Calculated properties

(001) Ca2ZnO3 surface [Immm], 14.5-Å-thick slab by MACE-MPA-0 (machine-learned potential) => surface energy 1.35 J/m²
La2NiAgZn [P21/m], (010) surface, 6.7 Å film by HSE (remark: doubtful: it includes the strain energy of another functional's geometry) => surface energy 0.95 J/m²
thulium vanadate (TmVO4) [I4_1/a], (001) facet, 5.5-Å-thick slab by PET-OMat-S (machine-learned potential) => surface energy 0.62 J/m²
(110) Co2Pt surface [I4/mmm], 3.7-Å-thick slab by r²SCAN => surface energy 2.14 J/m²
MoPd3 [R-3m], (11-20) surface, 11.0 Å film by GGA-PBEsol => surface energy 2.16 J/m²
(110) NiBiO4 surface [I4_1md], 4.7-Å-thick slab by r²SCAN => surface energy 0.83 J/m²
lithium magnesium nitride (LiMgN) [F-43m], (110) facet, 5.3-Å-thick slab by LDA => surface energy 1.64 J/m²
(11-20) BaPd2Ge surface [P6_3/mmc], 6.6-Å-thick slab by r²SCAN => surface energy 0.86 J/m²
(001) Co8Au surface [I4/mmm], 3.5-Å-thick slab by HSE (remark: doubtful: it includes the strain energy of another functional's geometry) => surface energy 1.56 J/m²
(110) Co2Hf3Si4 surface [C2/m], 14.2-Å-thick slab by HSE (remark: doubtful: it includes the strain energy of another functional's geometry) => surface energy 2.13 J/m²
Sr5Mg [P-62m], (10-10) surface, 6.1 Å film by BLYP => surface energy 0.43 J/m²
(100) Cu2Zn3 surface [Fdd2], 4.3-Å-thick slab by r²SCAN => surface energy 1.04 J/m²